First-principles data

DFT-r2SCAN predicts that an O atom (bonded to 1 In and 2 Ga; 3.59 Å from the defect) at an O vacancy (charge +2; the missing O was bonded to 1 In, 1 Ga and 1 Zn; nearest metals Zn at 2.4 Å, Ga at 2.8 Å, In at 2.9 Å, Ga at 3.1 Å and Ga at 3.2 Å) in amorphous In-Ga-Zn-O (In:Ga:Zn = 1:2:1) (remark: such values missed their lab check; a learned potential made the glass; the sign means little, as η is near 1) has an oxygen-17 quadrupolar coupling C_Q of -3.82 MHz and an asymmetry parameter η of the electric field gradient tensor of 0.91.
DFT-r2SCAN predicts that a Ga atom (bonded to 4 O and 1 H; to 4 O without the defect; 1.97 Å from the defect) at interstitial H (charge -1; as H on metal; nearest metals Zn at 1.9 Å, Ga at 2.0 Å, In at 2.1 Å, In at 3.1 Å and In at 3.1 Å) in amorphous In-Ga-Zn oxide (In:Ga:Zn = 10:1:1) (remark: such values missed their lab check; a learned potential made the glass; usually not the lowest form at this charge) has a ⁷¹Ga QCC (C_Q) of -9.6 MHz and an asymmetry parameter η of the electric field gradient tensor of 0.31.
r2SCAN+rVV10 gives a Pbcn Hf₀.₅Zr₀.₅O₂ (111) slab in vacuum (5 cation layers) (alternating Hf/Zr planes, NH replacing O at a coverage of 2 per 48 Å² per side, indexed to a 4.9 × 5.7 × 5.2 Å cell) (remark: not checked against measurements; the bare film is only metastable; it may have no barrier to the lower form; only metastable) a ΔE_rxn of the bare slab with NH₃, evolving H₂O, per O exchanged for NH (negative if exothermic) of 1.210 eV.
DFT-HSE06 gives Bi_Si in β-Si₃N₄ (charge 0, spin 1/2, about Cs symmetry, nucleus: Bi with 4 N at 2.09 to 2.11 Å, part of the defect, 2.11 Å from the atom with the most spin) (remark: this charge is never the stable one) a spin density integrated over the atom's Voronoi cell of 0.208 electrons, a s-orbital spin population in the atom's PAW sphere of 0.205 electrons, a site-projected net spin of p character (PAW sphere) of -0.047 electrons and a d-orbital spin population in the atom's PAW sphere of 0.005 electrons.
HSE06 ΔSCF on r2SCAN+rVV10 geometries gives a C atom (in C4H10O3P; bonded to 2 H and 2 C; one of 2 alike) of reacted BuPO3H2 (split into C4H10O3P (on Hf) and H (on O)) on amorphous HfO2 with 6.7 OH per nm² (coverage 0.42 per nm²) (remark: its lab check passed, but had no case like this; one small patch, and a learned potential made the glass; other products may be lower) a C 1s binding energy (referenced to the vacuum level of the adsorbate-free surface, calibrated to one measured line) of 289.85 eV.
DFT-HSE06 gives the P_S defect in freestanding single-layer 2H-WS₂ at −2% biaxial strain (remark: depends on the cell's size; not checked against measurements) a formation energy when neutral (from black P and α-S) of 2.28 eV.
r2SCAN+rVV10//rev-vdW-DF2 predicts that the reaction C2H2* → 2 CH* on Si/Ti-terminated C54-TiSi2(131) (axes a < b < c) (remark: not checked against measurements) has an energy change of the surface reaction, each species adsorbed on its own of -0.25 eV.
DFT-HSE06 gives Y on Al's site next to interstitial N in wurtzite AlN (P63mc) (in its lowest form at each charge) (remark: not checked against measurements) a formation energy relative to the unstrained crystal at -1.5% hydrostatic volume strain, defect charge 0 of 434 meV, a formation energy relative to the unstrained crystal at +1.5% hydrostatic volume strain, defect charge 0 of -422 meV, a strain-induced shift in formation energy under -2% in-plane biaxial strain on (001), charge state q = 0 of 1232 meV, a strain-induced shift in formation energy under +2% in-plane biaxial strain on (001), charge state q = 0 of -1193 meV, a strain-induced shift in formation energy for the lowest-energy defect orientation, uniaxial stress along [100], -1% strain, q = 0 of 203 meV and a strain-induced shift in formation energy for the lowest-energy defect orientation, uniaxial stress along [100], +1% strain, q = 0 of -228 meV.
HISS predicts that amorphous indium gallium tin oxide (In:Ga:Sn = 4:1:1 in atomic ratio) with interstitial hydrogen (simulation cell of 155 atoms, sample ID 6) (remark: a learned potential made the glass; the activation energy is too high, to judge by measurements on In-Ga-Zn oxides) has a long-range Em from the lowest-energy site in the +1 charge state of 1.57 eV.
ωB97M-V//ωB97X-D3(BJ) predicts that the product complex of the gas-phase protolysis Rh(CH3O)F5 + CH3OH → Rh(CH3O)2F4 + HF (doublet) (remark: not checked against measurements; spin-contaminated; a ground state's spin is unsure) has an enthalpy change from the free reactants at 298 K of -158.5 kJ/mol.
optB88-vdW//rev-vdW-DF2 gives Zr(CH3O)(MeCp)(CH3) adsorbed on Al-terminated D023-ZrAl3(110) (remark: the same calculation in rev-vdW-DF2 missed its lab check) a formation energy relative to Zr(s), CH₄(g), H₂O(g) and H₂(g) of 3.66 eV.
DD-PBE0 on r2SCAN geometries predicts that gallium interstitial in amorphous LaAlO₃ (charge +1, Fermi level at the gap centre, ⟨lowest-energy site⟩ averaged over the simulation cells) (remark: not checked against measurements; a learned potential made the glass) has an incorporation energy relative to an isolated Ga atom of -2.14 eV.
ωB97M-V//r2SCAN+rVV10 predicts that the reaction Cd* + F* + SiBr4(g) → CdBr* + SiFBr3(g) at a top Cd atom (originally bonded to 7 F) on CdF2(111) (1.50 nm² cell) (remark: not checked against measurements) has a ΔE_uptake of the ligand of -1.55 eV.
HSE06 ΔSCF on r2SCAN geometries predicts that a Zn atom (neighbours O at 1.91, 1.96, 2.02 and 2.11 Å; nearest metal Zn at 2.77 Å; 2.35 Å from the defect) at interstitial H (charge +1; as a hydroxyl; nearest metals Zn at 2.2 Å, Zn at 2.4 Å, Zn at 2.4 Å, Zn at 2.5 Å and Zn at 3.2 Å) in amorphous In-Ga-Zn-O (In:Ga:Zn = 2:1:3) (remark: not checked against measurements; a learned potential made the glass; includes a lasting rearrangement of the glass; without the cell's charged background, about 0.2 eV higher per unit of positive charge) has a core-electron binding energy shift ΔCEBE of Zn 2p from the Zn mean in the defect-free film of 0.39 eV.
DFT-PBEsol predicts that a 5-atom Sn cluster on bare ZrN(100) (lowest form found, unreacted with the surface) (remark: the same calculation in r2SCAN+rVV10 missed its lab check) has an energy released per atom when isolated adatoms aggregate into the cluster (positive if exothermic) of -0.03 eV, an E_(N−1) + E1 − EN (adsorbed clusters and isolated adatom) of -0.10 eV and a fragmentation energy into adsorbed clusters of 3 and 2 atoms of -0.20 eV.
HSE06 ΔSCF on r2SCAN geometries predicts that a Ga atom (neighbours O at 1.85, 1.86 and 1.93 Å; H at 1.54 Å; nearest metal Ga at 3.03 Å; 1.54 Å from the defect) at an O vacancy holding one H (charge -1; as H on metal; the missing O was bonded to 1 Ga and 3 Zn; nearest metals Zn at 1.8 Å, Zn at 1.9 Å, Zn at 1.9 Å, Ga at 2.3 Å and Zn at 3.2 Å) in amorphous Ga-Zn mixed oxide with a molar Ga-to-Zn ratio of 1:2 (remark: not checked against measurements; a learned potential made the glass; metals trap two of the electrons, and in HSE06 such forms are almost never as stable as charge +1; without the cell's charged background, about 0.2 eV higher per unit of positive charge) has a core-electron binding energy shift ΔCEBE of Ga 2p from the Ga mean in the defect-free film of -0.36 eV.
RPBE//r2SCAN+rVV10 predicts that the etch step (*As)(*Br)GaBr2 → the surface without it + GaBr3(g) (GaBr3 leaving; once the site has reacted with 3 Br2) on (110) face of In₀.₅Ga₀.₅As with no preadsorbed species (periodic slab with a lateral area of 1.46 nm²) (remark: not checked against measurements; the alloy is an ordered stand-in) has a net energy change of the reaction ending in isolated products of -0.24 eV.
HSE06 + one-dimensional multiphonon theory predicts that Mn_Al in corundum (Al₂O₃) (spin state with total moment 3 μB for defect charge +1 and 4 μB for defect charge 0) (remark: the carrier changes its orbital on the way; depends on where the coupling is taken; such values missed their lab check badly, and real capture can be far faster) has a direct multiphonon hole capture cross-section at 300 K, charge state 0 of 2.9e-20 cm², a direct multiphonon hole capture cross-section at 150 K, charge state 0 of 2.6e-20 cm², a direct multiphonon hole capture cross-section at 450 K, charge state 0 of 4.9e-20 cm², a Cp (300 K, direct multiphonon capture, defect charge q = 0 before capture) of 2.3e-13 cm³/s and a thermal activation energy of σp near 300 K, hole capture by the defect in charge state 0 of 0.02 eV.
HSE06 ΔSCF on r2SCAN geometries gives an O atom (neighbours Ga at 1.90 Å (which has 4 O), Ga at 1.95 Å (5 O), In at 2.07 Å (6 O)) in amorphous In-Ga-Zn-O (In:Ga:Zn = 3:2:1) (quenched, defect-free, sample ID 3) (remark: not checked against measurements; a learned potential made the glass) a core-electron binding energy shift ΔCEBE of O 1s from the O mean in the defect-free film of -0.45 eV.
TASK predicts that P on Si's site near the interface of SiO2 on Si0.75Ge0.25(001) strained to Si (depth in Si₀.₇₅Ge₀.₂₅ = 3.5 Å, relative to interface 1) (remark: one site in one model; shallow levels aren't counted) has a defect charge q stable over the whole Si₀.₇₅Ge₀.₂₅ bandgap of 1 e.
transition-state theory on RPBE//r2SCAN+rVV10 gives the etch step (*Ge)SiHCl2 + H2O(g) → *GeH + SiHCl2(OH)(g) (H2O breaking the last Si-Ge back bond) on (111) surface of germanium with every outermost atom terminated by a single hydrogen atom (periodic slab with a lateral area of 1.25 nm²) (remark: r2SCAN+rVV10 missed its lab check on barriers) a log₁₀ of the barrier-crossing rate (s⁻¹ per free site) from the gas phase at 25 °C and 1 Torr of -19.7, a log₁₀ of the barrier-crossing rate (s⁻¹ per free site) from the gas phase at 250 °C and 1 Torr of -10.4 and a log₁₀ of the barrier-crossing rate (s⁻¹ per free site) from the gas phase at 600 °C and 1 Torr of -5.3.
r2SCAN with HSE06 band edges predicts that Pdᵢ in ceria (CeO₂) (remark: a lower state may be missing; a further charge may be stable) has a q_max (stable charge states) of 4 e and a lowest value of q among the stable charge states of -1 e.
DFT-PBEsol gives tetragonal (P42/nmc) HfO₂:Cr with Cr at a cation-site fraction of 12.5% and compensating V_O at an O-site fraction of 3.12% (zero stress, one Hf₂₈Cr₄O₆₂ special quasirandom structure (SQS)) (remark: the same calculation in r2SCAN+rVV10 missed its lab check; the tetragonal cell is distorted, and is tetragonal only on average) an energy relative to the polar orthorhombic Pca2_1 phase of 0.8 meV per formula unit.
DFT-r2SCAN predicts that magnesium interstitial in amorphous W₃₉Si₂₃N₃₈ (relaxed from the largest voids, site-averaged) (remark: a learned potential made the glass) has a Bader charge of Mg at the saddle point of the lowest-barrier hop of 1.69 e, an atoms-in-molecules (AIM) volume of Mg at the saddle of the easiest diffusion jump of 5.6 Å³, a magnetic moment on Mg at the transition state for the lowest-energy-barrier hop of 0 μB and a nearest-neighbour distance of Mg at the saddle point of the lowest-barrier hop of 2.01 Å.
PBEsol on rescaled r2SCAN geometries predicts that Pᵢ in cubic RhAl (Pm-3m) (P_P2 = 1 bar, solid solution only, compounds not considered) (remark: not checked against measurements; the small cell strains the interstitial, raising its energy) has a log₁₀ solubility of P (P/host atomic ratio) at 100 °C of -63.1, a log₁₀ solubility of P (P/host atomic ratio) at 400 °C of -36.9 and a log₁₀ solubility of P (P/host atomic ratio) at 800 °C of -24.7.
DFT-r2SCAN gives an In atom (neighbours O at 2.12, 2.15, 2.15, 2.17 and 2.19 Å; nearest metal Zn at 3.26 Å) in amorphous In-Zn oxide (In:Zn = 1:1) (defect-free, quenched sample 7) (remark: not checked against measurements; a learned potential made the glass) an initial-state indium 1s core-electron binding energy minus its mean value in the film without defects of -0.14 eV.
DFT-r2SCAN predicts that a pair of substitutional Ru and Cl atoms on the Mo sublattice of cubic Mo (Im-3m) (periodic simulation cell of 108 sites) (remark: not checked against measurements; only an order of magnitude, with no vibrational entropy) has a log₁₀ Keq for the pairing reaction X + Y ⇌ XY at 100 °C (dilute limit, concentrations normalized per host atom) of 5.9 and a log₁₀ Keq for the pairing reaction X + Y ⇌ XY at 400 °C (dilute limit, concentrations normalized per host atom) of 3.7.
rev-vdW-DF2 predicts that SiH₃Cl* → SiH₃* + Cl* on Ru/Si-terminated RuSi(110) (CsCl-type) with 13.4 O per nm² already adsorbed (simulation cell of 0.97 nm² in the surface plane) (remark: this method missed its lab check on clean surfaces' barriers; the surface itself rearranges; the layer rearranges into a lower form than its reference; it may split as it lands; the layer has a lower arrangement that the search missed; the barrier may be too high, as the path starts above the reactants' lowest state; counts from the reactant's rearranged layer; the top may be too high, as its layer is in a higher form than the reactant's; may include a further rebuilding of the surface) has an energy barrier for the surface reaction from the adsorbed initial state of 2.56 eV.
PBEsol on rescaled r2SCAN geometries (VASP) predicts that C interstitial at the (111) coherent twin boundary in cubic Ag (Fm-3m) (remark: not checked against measurements) has a ΔE_seg, most favourable site in the fault, negative values favouring segregation of -0.105 eV.
RPBE//r2SCAN+rVV10 gives the reaction O-Ni(dmap)* + H2O → O-Ni(OH)* + Hdmap (co-reactant's ligand exchange; following O-H* + Ni(dmap)2 → O-Ni(dmap)* + Hdmap; the grafted Ni is bonded to one O of the surface; dmap = 1-dimethylamino-2-propoxo) on α-cristobalite SiO2(101) with 4.9 single silanols per nm² (1.63 nm² cell) (remark: r2SCAN+rVV10 missed its lab check on barriers; a higher saddle may lie on the way; the reference surface isn't in its lowest form; the reference surface relaxed to a lower form) a ΔE‡ (from the adsorbed state) of 0.66 eV, a TS energy vs. separated reactants of 0.31 eV, a reverse activation barrier measured from the adsorbed final state of 0.04 eV and an overall barrier height, largest energy difference between any state and a later, higher one, counting desorption of 0.76 eV.
DFT-r2SCAN gives SnS-structured monolayer GeS (in a form that is relaxed from a start with the two planes slid opposite ways, and the metals close together between the chalcogens, on the polar form's lattice) (remark: not checked against measurements) an energy measured from that of the polar phase of 75.28 meV per 4-atom cell.
RPBE//rev-vdW-DF2 predicts that Ru(acac)2(CO)2 adsorbed on Ru(0001) precovered with 5.0 CH3 per nm² (1.59 nm² cell, acac: acetylacetonate) (remark: the same calculation in rev-vdW-DF2 missed its lab check on clean surfaces) has an adsorption energy E_ads (negative = bound) of 2.30 eV and an E_ads − E_ads(clean surface), positive if weaker of 1.78 eV.